First-principles data

zinc-blende SiGe, Y_Si, alloy with ordered site occupancy, spin-only moment 1 μ_B at charge state 0, 0 μ_B at charge state -1
functional: HSE
remark: from an extrapolated curve; such barriers missed their lab check, and real ones can be far lower
classical capture barrier from the configuration-coordinate curves (hole capture at charge -1): 0.04 eV

the gas-phase reaction Al(C2H5)2(dmap) → Al(C2H5)(dmap) + C2H5, dmap: 1-dimethylamino-2-propoxide
functional: rev-vdW-DF2//PBE0-D3(BJ)
remark: not checked against measurements
reaction enthalpy at 298 K: 313.0 kJ/mol

oxidative addition IrCl3(g) + NH3(g) → IrH(NH2)Cl3(g)
functional: CCSD(T)//ωB97X-D3(BJ)
remark: the same calculation in ωB97M-V missed its lab check on activation energies; a large T1 diagnostic; strong spin-orbit coupling is left out; its basis overbinds saddles with such heavy atoms, so the barrier is probably too low
activation enthalpy at 298 K (from separated reactants, triplet path): -11.6 kJ/mol

aqueous acid attack by H3O⁺ on cluster-modeled low-k organosilicate (Si(CH3)2(OH)-CH3) with hydrolytic Si-C bond rupture, explicit solvation by 3 extra waters, 1 molar etchant, dissociative channel
functional: LC-ωPBE-D3(BJ)/SMD//B3LYP-D4
remark: this method missed its lab check; the change with temperature is unreliable; probably too high, as the hydronium must stay beside the bond
log10 of the Eyring rate per bond in s⁻¹ (80 °C, 1 mol/L of etchant): -12.4
log10 of the Eyring rate per bond in s⁻¹ (160 °C, 1 mol/L of etchant): -9.4

Cu (#225), freestanding (111) thin film (t = 0.62 nm), 3-atomic-layer-thick film
functional: PBEsol on rescaled r2SCAN geometries
remark: this method missed its lab check on elements' work functions
work function: 4.88 eV

isolated system of one neutral beryllium atom and one neutral iridium atom, lowest-energy spin-unrestricted solution found
functional: scalar-relativistic r2SCAN
net number of unpaired spins (0.45 Å apart): 1
net number of unpaired spins (0.5 Å apart): 1
net number of unpaired spins (0.6 Å apart): 1
net number of unpaired spins (0.7 Å apart): 1
net number of unpaired spins (0.8 Å apart): 1
net number of unpaired spins (0.9 Å apart): 1

near-interface N dangling bond with two Si back bonds for Si3N4 on polar-oriented Al0.25Ga0.75N, 3.3 Å into the amorphous Si3N4 from interface 2, the N face, (000-1), of Al0.25Ga0.75N against Si3N4, total charge 0, reaction: N• + H2 → N-H + H
functional: HSE
remark: one path at one site in one model; the released atom ends up bonded, not free; an end point may not be fully relaxed; more than one step, with one saddle converged; not checked against measurements
energy of the transition state relative to the neutral dangling bond alone and H2 in the gas: 1.01 eV

gas-phase C2H6 fragmenting into C2H5 and atomic hydrogen, parent molecule: ethane
functional: ωB97M-V//ωB97X-D3(BJ)
remark: not checked against measurements
bond dissociation energy at 0 K: 4.27 eV

gaseous trimethyl(trimethylphosphine)gold (AuMe3(PMe3)), C atom (bonded to 3 H and Au; one of 3 alike), free molecule
functional: HSE06 ΔSCF on r2SCAN+rVV10 geometries
remark: its lab check passed, but lacked some of these elements
core-level C 1s binding energy (from the vacuum level, calibrated to one measured line): 288.66 eV
core-level C 1s binding-energy shift (relative to C bonded to 4 H in gaseous CH4): -2.18 eV

amorphous InGaZnO4 with a low mass density of 5.53 g cm⁻³, O atom (neighbours Zn at 2.03 Å (which has 4 O), In at 2.12 Å (5 O), Zn at 2.15 Å (5 O), In at 2.16 Å (6 O); 4.91 Å from the defect) at an O vacancy (charge +1; the missing O was bonded to 1 Ga and 2 Zn; nearest metals Ga at 1.8 Å, Zn at 1.9 Å, Zn at 2.2 Å, Zn at 3.2 Å and Zn at 3.5 Å)
functional: HSE06 on r2SCAN geometries
remark: not checked against measurements; a learned potential made the glass; this form is never the stable one in HSE06
isotropic ¹⁷O hyperfine coupling: -71.0 MHz
principal ¹⁷O hyperfine value (smallest in size): -55.0 MHz
principal ¹⁷O hyperfine value (middle in size): -55.0 MHz
principal ¹⁷O hyperfine value (largest in size): -103 MHz

ionizing collision of an electron with a free WCl2Br3 molecule producing WClBr3 + Cl⁺ + 2e
functional: r2SCAN-D4//ωB97X-D3(BJ)
remark: not checked against measurements
thermochemical threshold energy at 0 K: 15.86 eV

polar orthorhombic (Pca21) ZrO2 with La on 6.25% of the cation sites and compensating vacancies on 1.56% of the O sites, (001) film at +1% biaxial strain, one quasi-random Zr30La2O63 cell, single domain, axis 1 the long one and 3 along the polarization as counted from fluorite
functional: r2SCAN+rVV10
remark: not checked against measurements
elastic constant C44: 80 GPa
elastic constant C55: 68 GPa
elastic constant C66: 97 GPa